Simulation summary

According to BEEF-vdW, Sr2Ag4Te3S [Amm2] (remark: doubtful: the cell and its end members may not have kept one structure) has an E_mix (ref. SrAg2Te2 and SrAg2S2, both I4/mmm) of 20.97 meV atom⁻¹.